Calculated properties

At the HSE06//r2SCAN+rVV10 level, a single N adatom on 1L-MoS2 (remark: the same calculation in r2SCAN+rVV10 missed its lab check on barriers; the adatom is metastable, as it's lower once it enters or rearranges the surface) shows a hopping diffusion barrier in the easiest direction of 1.226 eV. According to scalar-relativistic r2SCAN, an isolated system of one neutral zinc atom and one neutral xenon atom (Zn → Xe (at rest), vs. E_lab, classical scattering on the repulsive part of V(r), lowest state found) (remark: not checked against measurements) has a nuclear stopping cross section (at 150 eV) of 309 eV Å², a nuclear stopping cross section (at 449 eV) of 580 eV Å², a nuclear stopping cross section (at 1498 eV) of 1080 eV Å² and a nuclear stopping cross section (at 4494 eV) of 1710 eV Å². According to scalar-relativistic Hartree-Fock, an isolated system of one neutral mercury atom and one neutral lead atom (ΔE = E_pair − ΣE_atom, lowest electronic state identified) (remark: not checked against measurements; lacks spin-orbit coupling, which matters here) has an interaction energy (1.2 Å apart) of 181.4 eV, an interaction energy (1.3 Å apart) of 119.8 eV, an interaction energy (1.4 Å apart) of 78.98 eV, an interaction energy (1.5 Å apart) of 52.08 eV, an interaction energy (1.6 Å apart) of 34.47 eV and an interaction energy (1.8 Å apart) of 15.22 eV. According to r²SCAN, a Zn atom (neighbours O at 1.88, 1.97, 2.03 and 2.17 Å; H at 1.83 Å; nearest metal Zn at 2.84 Å; 1.83 Å from the defect) at interstitial H (charge 0; as H on metal; nearest metals Zn at 1.8 Å, Zn at 2.1 Å, Ga at 2.4 Å, Zn at 2.4 Å and Zn at 2.9 Å) in amorphous In-Ga-Zn oxide (In:Ga:Zn = 1:1:4) (remark: a learned potential made the glass; the isotropic part lacks core polarization; this form is never the stable one in HSE06) has an isotropic ⁶⁷Zn hyperfine coupling of -38.8 MHz, a principal ⁶⁷Zn hyperfine value (smallest in size) of -24.9 MHz, a principal ⁶⁷Zn hyperfine value (middle in size) of -39.4 MHz and a principal ⁶⁷Zn hyperfine value (largest in size) of -52.2 MHz. According to HISS + transition-state theory with r2SCAN prefactors, an O vacancy in amorphous In-Zn oxide (In:Zn = 1:5) (150-atom sample no. 4) (remark: a learned potential made the glass; not checked against measurements; the highest saddle's energy is only estimated) has an activation energy of the defect's diffusivity (charge +2, 100 to 400 °C) of 1.27 eV and a log10 of the diffusivity's Arrhenius prefactor in cm²/s (charge +2, 100 to 400 °C) of -0.8. At the LDA on r2SCAN+rVV10 geometries level, a polar o-phase (Pca21) HfO2 (001) film with 6 layers of metal ions and vacuum on both sides (polar axis: c, cell: 1×2 (52 Å²), adsorbates per cell: 2 OH⁻ on the positive face and 2 H⁺ on the negative, doping per cell: 1 Si_Hf, dopant position: outermost cation layer of the negative face) (remark: not checked against measurements; includes a lasting rearrangement of the host; sensitive to the arrangement of H) shows a change on doping in the vacuum-level step (polarization's positive face minus polarization's negative face) of -1.44 eV. According to scalar-relativistic PBE0, an isolated system of one neutral rhenium atom and one neutral mercury atom (classical trajectories on the repulsive branch of the lowest potential curve found, at the stated c.m. energy) (remark: not checked against measurements) has a momentum-transfer cross section (at 100 eV) of 5.79 Å², a momentum-transfer cross section (at 300 eV) of 3.79 Å², a momentum-transfer cross section (at 1000 eV) of 2.26 Å² and a momentum-transfer cross section (at 3000 eV) of 1.33 Å². According to RPBE on r2SCAN+rVV10 geometries, one Na atom on free-standing pristine monolayer h-BN, at 2% biaxial tension (remark: not checked against measurements) has a barrier to pass through the sheet from where it lands of 9.08 eV.